Crystal & Symmetry & System & Theory & Remark & Energy relative to the C2/m ordering [meV/atom] \\
\hline
ZrICl & P1 & Cm order & PET-MAD-S 1.6+D3(BJ) (machine-learned potential) & - & 34.46 \\
ordered Sn$_{0.5}$Ge$_{0.5}$Se & Pmmm, No. 47 & - & optB88-vdW & doubtful: it includes the strain energy of another functional's geometry & 16.97 \\
SnPbTe$_{2}$ & P2/m, No. 10 & - & HSE06 & doubtful: it includes the strain energy of another functional's geometry & 3.478 \\
Cd$_{2}$Cu$_{2}$Ba$_{2}$Te$_{5}$ & P1, No. 1 & P1 ordering, 56% unlike pairs & SevenNet-l3i5 (machine-learned potential) & - & 19.25 \\
AgCuN$_{2}$C$_{2}$O$_{2}$ & P$\bar{1}$, No. 2 & P$\bar{1}$ ordering, 100% unlike pairs & LDA & doubtful: it includes the strain energy of another functional's geometry & -24.30 \\
Pb2Cd2SnSe5 & P-1 & P-1 order with 50% unlike pairs & PBEsol & - & -2.087 \\
WSeTe & P1, No. 1 & - & LDA & doubtful: it includes the strain energy of another functional's geometry & 43.01 \\
Ag2Sb2MnSe6 & C2 & C2 order with 44% unlike pairs & r²SCAN+rVV10 & doubtful: it includes the strain energy of another functional's geometry & 6.504 \\